Calculated properties

When Al3CoCu2Hf2Zr (0 1 0) (space group Amm2, #38) (16.7 Å slab) is calculated with HSE12s, the density of states N(E) averaged over approximately E_F ± 0.2 eV is 0.527 states/eV per atom. We ran PET-OMAD-S (machine-learned potential) on AsCaZn (0 1 0) (space group C2/m, #12) (4.2 Å slab) and found that its surface energy is 0.65 J m⁻². When Ni7Rh3 (space group C2/m, #12) is calculated with PBEsol, the lattice parameter a is 12.92 Å, the b-axis lattice constant is 3.578 Å, the cell length c is 5.065 Å, the density ρ is 10.41 g cm⁻³, the avg. NN distance r_NN is 2.501 Å and the angle between the a and c axes of the conventional cell is 101.4 deg. We ran r2SCAN on substitutional antimony on the sulfur site in BCuSSe (space group Cc, #9) (1 in every 10 substituted) and found that its net spin magnetic moment per cell is 1 μ_B and its largest on-site spin moment is 0.122 μ_B. We ran r2SCAN on a neutral indium vacancy (site 2 of 2) in GaIn3N6Sc2 (space group C2/m, #12) (cell size N_atoms = 36) and found that its average outward displacement of the defect's nearest neighbors is 0.145 Å. When AlAs2GaIn4P4 (space group Cm, #8) is calculated with GFN1-xTB (tight binding), the average volume per atom is 24.8 Å³/atom. We ran HSEsol on a 2D sheet of AsS6Sb3 (space group P21/m, #11) (1 monolayer) and found that its E_vac − E_VBM is 5.93 eV. When S3Sc6Se2 (0 1 0) (space group C2/m, #12) (5.5 Å slab) is calculated with r2SCAN, the density of states N(E) averaged over approximately E_F ± 0.2 eV is 0.861 states/eV per atom. We ran r2SCAN on a neutral interstitial hydrogen atom in InLa2Pd4Si3 (space group P-4m2, #115) (relative to the pure elements, supercell of 30 atoms) and found that its defect formation energy is 0.22 eV. When Co3Cu4 (space group R3, #146) is calculated with v2-sregTM, the density of states N(E) averaged over approximately E_F ± 0.4 eV is 0.737 states/eV per atom, the degree of spin polarisation around E_F is -58.32 % and the largest on-site spin moment is 1.671 μ_B. When Sn substituting for In in PdZnIn4 (space group P4/mmm) (1 in 16) is calculated with PBEsol, the density of states N(E) averaged over approximately E_F ± 0.4 eV is 0.342 states/eV per atom. When BNi2Rh4Ti2 (1 0 1) (space group I4/mmm, #139) (4.4 Å slab) is calculated with PBEsol, the surface energy is 2.44 J m⁻². We ran r2SCAN on substitutional bismuth on the barium site in tetragonal BaO4W (1 in every 4 substituted) and found that its net spin magnetic moment per cell is 1 μ_B and its largest on-site spin moment is 0.237 μ_B. We ran r2SCAN on Ca2Pt4Si3Sn (space group P-4m2, #115) and found that its density of states N(E) averaged over approximately E_F ± 0.4 eV is 0.393 states/eV per atom. When Cu3NiSi2Sr2 (11-20) (space group P3m1, #156) (10.2 Å slab) is calculated with HSE03, the density of states N(E) averaged over approximately E_F ± 0.2 eV is 0.372 states/eV per atom. We ran HSE06 on Ag2Cu3In (0 1 0) (space group Cm, #8) (4.6 Å slab) (remark: doubtful: it includes the strain energy of another functional's geometry) and found that its surface energy is 0.99 J m⁻². We ran PBEsol+D3(BJ) on substitutional indium on the gallium site in Al5Ga (space group P-3m1, #164) (1 in every 4 substituted) and found that its density of states N(E) averaged over approximately E_F ± 0.4 eV is 0.411 states/eV per atom. When Ru3CuAl2 (space group P-3m1) is calculated with PBEsol (remark: without LO-TO splitting), the ω_max(Γ) is 352 cm^-1. We ran SOGGA on COZr6 (space group R32, #155) and found that its density of states N(E) averaged over approximately E_F ± 0.4 eV is 0.798 states/eV per atom. We ran HSE06 on a neutral oxygen vacancy (site 2 of 4) in Lu2O7Si2 (space group P41212, #92) (cell size N_atoms = 44) and found that its average outward displacement of the defect's nearest neighbors is -0.199 Å and its displacement d_max of the most displaced host atom is 0.214 Å. When the (010) surface of In2Al2AsSb3 (space group P1) (4.4 Å film) is calculated with HSE12s, the E_vac − E_VBM is 5.46 eV. We ran HSE12s on the (010) surface of Cu2HgGeSSe3 (space group Cm) (12.1 Å film) and found that its calculated bandgap energy is 1.37 eV. When Ir2Si2Sr (1 0 0) (space group I4/mmm, #139) (8.2 Å slab) is calculated with TASK, the calculated bandgap energy is 0.00 eV. When In3Lu3Se4Te2 (space group P1, #1) is calculated with r2SCAN, the average volume per atom is 30.4 Å³/atom.